Computed values

Ge5Si7 in P3m1, neutral Ge vacancy (VGe) (site 1 of 5), cell size N_atoms = 36 by DFT (PBEsol) => average outward displacement of the defect's nearest neighbors -0.417 Å, largest displacement of a host atom 0.464 Å
BaSrTi2O6 in Fm-3m by rigid-ion Morse (force field) => volume per atom 12 A^3/atom
Cu in Fm-3m, (110) surface, 3.8 Å film by revPBE => calculated band gap Eg 0.0 eV; vs measured: bulk Cu (Fm-3m): band gap 0 eV (a metal, no gap)
In4Se3S in Cm, sheet, 2 layers by PBE+D3(BJ) => CBM effective mass 0.17 m_e
C54 titanium digermanide (001) surface, film thickness 10.9 Å by DFT (PBEsol) => vacuum work function 4.1 eV
TaW (100) surface in Cmmm, film thickness 6.4 Å by r2SCAN meta-GGA => vacuum work function 4.0 eV
Be3ZnO4 (010) surface in Amm2, film thickness 10.2 Å by DFT (PBE) => vacuum work function 4.6 eV
PbZnS2 (010) surface in Cm, film thickness 7.5 Å by HSE06@PBE (remark: doubtful: the cells may differ in a second way, such as a distortion that only some of them made, so their differences needn't come from the stated change) => calculated lowest direct bandgap 2.912 eV
Sn3PbSe4 in Pm-3m by vdW-DF2 => polycrystalline longitudinal sound velocity 3.571 km s⁻¹, shear sound speed (polycrystalline) 2.063 km s⁻¹, elastic Debye temperature θD 213.6 K
ordered ZnS0.5Se0.5 in P3m1 by PET-OMAD-S (machine-learned potential) => formation enthalpy -0.7 eV atom⁻¹
NbWSi4 in C2/m by DFT (PBE) => volume per atom 14 A^3/atom
nickel monosilicide (010) surface in Pmmn, film thickness 8.1 Å by r2SCAN meta-GGA => mean NN distance 2.296 Å, distance between the top and bottom atomic planes of the slab 6.431 Å, shortest interatomic contact 2.261 Å